Calculated properties

Calculations on Cr2VO6 (space group No. 136) with DFT (r2SCAN) yield a share of the equilibrium shape on {001} of 1 %.
With DFT (r2SCAN), we obtain for a (100)-oriented LiTmW2O8 surface (space group No. 13) a surface energy of 0.49 J/m2.
Calculations on CuGa5Se8 (space group No. 5) with r2SCAN+rVV10 yield a bulk modulus of 48 GPa.
Calculations on RaAg2GeS4 (space group No. 121) with hybrid DFT (HSE06) yield a computed band gap of 1.69 eV.
With r2SCAN+U, we obtain for Ba3Fe2TiO8 (space group No. 40) a density of 5.78 g/cm³ and an energy above competing phases of 29 meV/atom.
With DFT (r2SCAN), we obtain for a (001)-oriented Ag16Cu8RuP7Se32 surface (space group No. 1) a surface energy of 0.25 J/m2.
With derived from a search for surface states (r2SCAN), we obtain for anglesite (PbSO4) (space group Pnma) (remark: may differ on a face or cut of like energy) a share of the crystal's semilocal gap that the face keeps of 100 %.
With DFT (r2SCAN), we obtain for Ba3V2O8 (space group No. 166) a formation energy of -3.16 eV/atom.
With DFT (r2SCAN), we obtain for Cu2NiF9 (space group P321) (remark: the magnetic order is undecided) a net magnetic moment of 0.00 μB/atom.
With DFT (r2SCAN), we obtain for NiSn2 (space group Pnnm) a volume of 20.9 Å³/atom.
Calculations on AgHg2GaS4 (space group No. 121) with DD-r2SCANH with spin-orbit coupling yield a computed band gap of 1.29 eV.
With DFT (r2SCAN), we obtain for Na2ZrN2 (space group P-3m1) a volume of 17.4 Å³/atom.
With DFT (r2SCAN), we obtain for a (110)-oriented Ag2CdGeTe3Se surface (space group No. 8) a surface energy of 0.31 J/m2.
With r2SCAN+rVV10, we obtain for GdSeI (space group Pmmn) a bulk modulus of 20 GPa.
Calculations on Zn5Al2S8 (space group No. 119) with r2SCAN+rVV10 yield a shear modulus of 34 GPa and a Young's modulus of 88 GPa.
Experiment gives SrSiO3 (C2/c) a formation enthalpy of -1633.9 kJ/mol (298 K). Calculations on delta-SrSiO3 with DFT (r2SCAN) yield a formation energy of -3.25 eV/atom.
Calculations on Hf3TiO8 (space group I-42m) with hybrid DFT (HSE06) yield a computed least direct gap of 5.32 eV.
With DFT (r2SCAN), we obtain for Sr3Ag2In9 (space group No. 71) a net magnetic moment of 0.00 μB/atom.
Calculations on silver dissolved at low concentration in HfTa5C5 (space group No. 12) with DFT (r2SCAN) yield a heat of solution of Ag of 2.94 eV, a heat of solution of Ag at saturation of 2.94 eV and a change of volume by one atom of Ag of 3.7 Å³.
With DFT (r2SCAN), we obtain for Mn3Al9Sn (space group P63/mmc) an elongation of the equilibrium shape of 1, a flatness of the equilibrium shape of 1.06, a share of the equilibrium shape on its main form of face of 39 %, a mean surface energy of the equilibrium shape of 1.012 J/m², a formation energy of a 5 nm particle of 0.055 eV per atom and a sphericity of the equilibrium shape of 0.96.
Calculations on InGa3N4 (space group Cm) with DFT (r2SCAN) yield a shear modulus of 92 GPa and a Young's modulus of 235 GPa.
With r2SCAN+D4, we obtain for MoSeS (space group No. 164) a volume of 19.6 Å³/atom.
With DFT (r2SCAN), we obtain for Pd7Al3 (space group No. 12) a computed band gap of 0.00 eV.
Calculations on GdMnO3 (space group Pnma) with DFT (r2SCAN) yield a formation energy of -2.98 eV/atom.